Calculated properties

Task: estimate the r2SCAN+rVV10 result for a surface Al atom (bonded to 3 N, and to S of the adsorbate; 0.1 Å below the adsorbate-free surface's top heavy atom) beside intact adsorbed EtSH on AlN(101̄0) (clean surface) (surface concentration Γ = 1.08 nm⁻²) (remark: at best metastable, as a reacted form is lower).
Answer: shortest Al-N bond distance 1.79 Å, largest bond length d(Al–N) 1.87 Å and Al–S(ads) bond length 2.43 Å